First-principles data

With r2SCAN, we obtain for a pair made of C at the O position and a K interstitial defect (C_O–Kᵢ) in α-quartz silicon dioxide (charge -1, atom: C with 3 Si at 1.75 to 1.76 Å, part of the defect) a ground-state Bader charge of C of -2.73 e.
With r2SCAN, we obtain for a Zn atom (bonded to 5 O; to 4 O without the defect; 2.62 Å from the defect) (the lower in coupling of 2 such) at interstitial H (charge +1; as a hydroxyl; nearest metals Ga at 2.3 Å, Zn at 2.6 Å, Zn at 2.6 Å, Ga at 3.0 Å and Zn at 3.3 Å) in amorphous Ga-Zn oxide (Ga:Zn = 2:1) (remark: such values missed their lab check; a learned potential made the glass) a C_Q(⁶⁷Zn) of 9.4 MHz and an electric-field-gradient (EFG) asymmetry η of 0.74.
Calculations on CoCl₂* on Al/Co-terminated CoAl(110) precovered with 6.6 CH₃/nm² (slab area 0.91 × 10⁻¹⁴ cm² per cell) with rev-vdW-DF2 (remark: this method missed its lab check on clean surfaces; the layer rearranges into a higher form than its reference, and a lower one may exist; it may split as it lands) yield a ΔΔE_ads vs. clean surface (positive = weaker binding) of 0.93 eV.
With r²SCAN on r²SCAN+rVV10 geometries, we obtain for a surface In atom (bonded to 4 O; 1.2 Å below the adsorbate-free surface's top heavy atom) beside the adsorbed product of the step O-H* + O-ZnEt* → (O)2Zn* + C2H6 (earlier: ZnEt2 binds at O-H and loses Et as C2H6) on OH-terminated amorphous InGaZnO₄ (6.9 OH nm⁻²) (adsorbate coverage of 0.86 per nm²) (remark: one small patch, and a learned potential made the glass; the surface is metastable, as it has a lower form; the product may have lower forms) a Bader charge on In in the ground state of 1.86 e and a q_Bader(In) with the core hole (hole charge included) of 2.28 e.
With r²SCAN on HSE06 geometries, we obtain for In on Sn's site next to In on Sn's site in rutile SnO2 (space group P42/mnm) (charge -1, spin 1/2, about Cs symmetry, nucleus: Sn with 6 O at 2.03 to 2.07 Å, 4.68 Å from the atom with the most spin) a spin density integrated over the atom's Voronoi cell of -0.001 electrons.
Calculations on a pair made of W at the Hf position and a Hf vacancy (W_Hf–V_Hf) in monoclinic hafnium dioxide (spin-1/2 center with charge -3 and roughly C1 symmetry) with HSE06 yield a spin population summed over all Hf atoms of 0.04 electrons, a spin population summed over all O atoms of 0.23 electrons and a spin population summed over all W atoms of 0.73 electrons.
With r²SCAN on r²SCAN+rVV10 geometries, we obtain for an O atom (bonded to C, and to In of the surface; accepting an H bond from O) of intact adsorbed hexafluoroacetylacetone (enol) on clean bixbyite In₂O₃(111) surface (adsorbate coverage of 0.56 per nm²) a Bader charge on O in the ground state of -1.24 e, a q_Bader(O) with the core hole (hole charge included) of -0.73 e and a screening electrons gained by the adsorbate with the core hole (Bader count, which overstates charge transfer) of 0.24.
With RPBE on r²SCAN+rVV10 geometries, we obtain for ferroelectric orthorhombic (Pca2_1) Hf₀.₅Zr₀.₅O₂(111) sandwiched between short-circuited Rh(111) electrodes (6 cation planes thick, ordered alloy, fcc Rh strained to fit the film, abrupt single-domain model, polarization counted from cubic fluorite, with 1/2 H added for each outermost cation at its top interface, polarized away from the top interface) (remark: not checked against measurements) an internal electric field along the film normal (positive along the polarization) of 0.1 MV/cm.
With LAK on r²SCAN geometries, we obtain for a Ga atom (bonded to 4 O at 1.79 to 1.88 Å) in amorphous In-Ga-Zn-O (In:Ga:Zn = 2:1:3) (undefected host, quenched structure no. 3) (remark: such values missed their lab check; a learned potential made the glass) a C_Q(⁷¹Ga) of -13.0 MHz.
With LDA, we obtain for perovskite SrZrO3 with 1 Cd for Sr in 8 formula units (stress-free, space group Pm, pseudocubic axes a ≤ b ≤ c, single domain at 0 K and fixed strain) (remark: not checked against measurements; the cell is polar, so this may be a frozen ferroelectric's response) an a-axis relative permittivity between −1 and +1 MV/cm of 33.6, a polarization change ΔP along a under 1 MV/cm applied in the dielectrically stiffer sense of 2.87 μC/cm², a capacitive energy density at an a-axis electric field of 1 MV/cm with the stiffer polarity of 1.43 J/cm³, a ΔPa at E = 1 MV/cm (softer polarity) of 2.90 μC/cm² and a stored energy density at 1 MV/cm along a (softer field polarity) of 1.46 J/cm³.
Calculations on a surface Co atom (bonded to 7 Si, and to Cl of the adsorbate; 0.5 Å below the adsorbate-free surface's top heavy atom; one of 2 alike) beside intact adsorbed SnCl4 on bare CoSi2(111), ending in a Si-Co-Si trilayer (coverage 0.91 per nm²) with r²SCAN ΔSCF on r²SCAN+rVV10 geometries (remark: its lab check passed, but had no case like this; partly dissociated, with a bond stretched by over 18%; its calibration, in a metal, may not carry over; at best metastable, as a reacted form is lower) yield a BE(Co 2p3/2) relative to the Fermi edge with single-line experimental calibration of 778.24 eV.
With r²SCAN with HSE06 band edges, we obtain for P on O's site in cubic Y2O3 (space group Ia-3) (in the growth that favours it most, with chemical potentials relative to the elements of -0.07 eV for P and -4.01 eV for O) (remark: an unsure finite-size correction; not checked against measurements) a formation energy at the VBM for charge state +7 of -11.41 eV and a formation energy at the VBM for charge state +6 of -9.85 eV.